Calculated properties

We ran r2SCAN+D3(BJ) on Te4O4SeS3 (Cm) and found that its cell volume per atom is 19.2 Å³/atom.
We ran HSE06+D3 on orthorhombic silicon(IV) selenide (remark: doubtful: it relaxed to a cell whose proportions differ from the given one's by over 8%) and found that its calculated VBM–CBM gap is 2.94 eV. Experimentally, SiSe2 (phase not stated) has a band gap of 2.4 eV.
When Si substituting for P (site 2 of 2) in Al3P2As (P21) (1 in 16) is calculated with HSE (remark: doubtful: it includes the strain energy of another functional's geometry), the substitution energy E_sub is 3.08 eV.
When germanium(IV) oxide (GeO2) (Ama2) is calculated with HSE, the a is 8.648 Å, the b-axis lattice constant is 9.063 Å and the unit-cell parameter c is 5.138 Å.